AsTlF6 (R-3) | r2SCAN | electron effective mass 0.71 m_0
Au2ScAsSe4 (I-4) | mBJ (remark: doubtful) | electron effective mass 0.53 m_0
C20H20S2 (P-1) | r²SCAN+D3(BJ) (remark: doubtful: two programs disagree under rVV10) | electron effective mass 2.33 m_0
HgPbZnCdS4 (Cm) | PBEsol | electron effective mass 0.29 m_0
Cu4Al2InBS8 (C2), +1% biaxial strain parallel to (001), zero out-of-plane strain | r2SCAN | electron effective mass 0.24 m_0
Zr3Pt2NiGe3 (zirconium platinum nickel germanide) (P3m1), +1% biaxial strain parallel to (11-20), zero out-of-plane strain | r2SCAN (remark: doubtful) | electron effective mass 1.15 m_0
ScHf2NbO8 (scandium hafnium niobium oxide) (I-4m2), at the lattice parameters of AlHf2NbO8 | r2SCAN | electron effective mass 1.14 m_0
In2Se5 (Cc), -3% uniaxial strain along [100] | r²SCAN+D3(BJ) | electron effective mass 0.34 m_0
Ca2LaNbO6 (calcium lanthanum niobium oxide) (P2_1/c), [001] axis strained uniaxially by +1% | r2SCAN | electron effective mass 1.17 m_0
Pb2ZrTiO6 (lead zirconium titanium oxide) (Pmm2), (001) plane strained biaxially by +1.5% | r²SCAN+rVV10 (remark: doubtful) | electron effective mass 1.13 m_0
cubic spinel ZnGa2O4, (001) plane strained biaxially by +1% | PBEsol | electron effective mass 0.23 m_0
C3NH5I, sheet, at the lattice parameters of C3NH5Br | r²SCAN+D3(BJ) | electron effective mass 4.69 m_0
SrSn2Se3 (strontium tin selenide) (Immm) | mBJ | electron effective mass 0.20 m_0
LiHgPS4 (I-4) | r2SCAN | electron effective mass 0.52 m_0
Mg4SSe3 (Pmm2) | TASK (remark: doubtful) | electron effective mass 0.33 m_0
Cd2TaN3 (cadmium tantalum nitride) (C2/m), uniaxial ε_[100] = +2.4%, ε⊥ = 0 | HSE06 (remark: doubtful) | electron effective mass 0.31 m_0
K4ThSe4 (potassium thorium selenide) (C2/m) | SCAN | electron effective mass 0.54 m_0
Hf2ZrSnS8 (hafnium zirconium tin sulfide) (C2/m) | r²SCAN+D3(BJ) | electron effective mass 0.41 m_0
ZnGaNO (Pca21), -1.5% uniaxial strain along [100] | r2SCAN | electron effective mass 0.19 m_0
C16H6Cl2N4 (P2_1/c), at a pressure of 1 GPa | LDA | electron effective mass 1.72 m_0
In5GaAlP7 (indium gallium aluminum phosphide) (R3m), (0001) plane strained biaxially by -2.4% | PBEsol | electron effective mass 0.09 m_0
Ga2TeSe4 (C2/m) | r²SCAN+D3(BJ) | electron effective mass 0.38 m_0
IrSi4O10 (P4/ncc) | r²SCAN+D3(BJ) (remark: doubtful) | electron effective mass 5.25 m_0
Sc2S2Te (Immm) | PBEsol | electron effective mass 0.51 m_0
SrSn3Ti4O12 (strontium tin titanium oxide) (Amm2), at a pressure of 12 GPa | PBEsol (remark: doubtful) | electron effective mass 0.81 m_0
LiCuIn2Se4 (I-42m) | r2SCAN | electron effective mass 0.12 m_0
C6H14N8NiO2 (P2_1/c), at a pressure of 2 GPa | mTASK | electron effective mass 1.90 m_0
Pb6STe5 (C2/m), (010) plane strained biaxially by -1% | r2SCAN | electron effective mass 0.15 m_0
Rb2TiClBr5 (I4mm) | PBEsol (remark: doubtful) | electron effective mass 1.64 m_0
SrPb5Te6 (strontium lead telluride) (C2/m) | r2SCAN | electron effective mass 0.18 m_0
LaInHgS3 (lanthanum indium mercury sulfide) (Cmcm), [100] axis strained uniaxially by +0.5% | r2SCAN | electron effective mass 0.55 m_0
SbS2 (C2/m), (001) plane strained biaxially by +3% | GLLB-SC | electron effective mass 0.83 m_0